DFT results

| formula | system | theory | remark | result |
|---|---|---|---|---|
| amorphous In-Ga-Zn-O (In:Ga:Zn = 1:3:6) | O atom (neighbours Ga at 1.86 Å (which has 4 O), Zn at 1.97 Å (5 O), Zn at 2.03 Å (4 O), Zn at 2.07 Å (4 O)), sample 6, generated by quenching, no defect introduced | LAK ΔSCF on r²SCAN geometries | not checked against measurements; a learned potential made the glass | ΔBE(O 1s) relative to the O mean in the defect-free film -0.01 eV |
| free-standing (010)-oriented film of polar orthorhombic HfO2 (Pmn21, 6 cation layers thick) | indexing cell 3.4 Å × 5.1 Å × 3.8 Å, H2O uptake of 2 per 26 Å² per side | r²SCAN+rVV10 | not checked against measurements | average bond length of 2-fold coordinated surface O 1.98 Å; Bader partial charge averaged over surface oxygen atoms bridging 2 cations -1.24 e; average bond length of 4-fold coordinated surface O 2.21 Å; Bader partial charge averaged over surface oxygen atoms bridging 4 cations -1.35 e; average bond length of surface OH bridging 2 metal atoms 2.24 Å; average Bader charge on surface OH groups coordinated to 2 metal atoms -0.69 e |
| CO2 adsorbed on the Rh(211) surface precovered with 9.4 × 10^14 CO/cm² | slab area 1.07 × 10⁻¹⁴ cm² per cell | rev-vdW-DF2 | - | net atoms-in-molecules (AIM) charge of the adsorbate 0.00 e; work-function difference between the surface with and without the adsorbate -0.03 eV; highest-frequency harmonic mode of the adsorbate 2344 cm-1 |
| the reaction Al(CH3)2Cl* → Al(CH3)2* + Cl* on Al-terminated γ-TiAl(110) precovered with 7.3 Br per nm² | 1.37 nm² cell | harmonic transition-state theory on rev-vdW-DF2 | this method missed its lab check on clean surfaces' barriers; the layer has a lower arrangement that the search missed; the surface itself rearranges; may include a further rebuilding of the surface; any barrier to entering the layer is left out; may be too fast, as any rise to the separated fragments isn't counted | log10(s_r) at 300 °C, with s_r the reactive sticking coefficient without blocking by the layer -0.5 |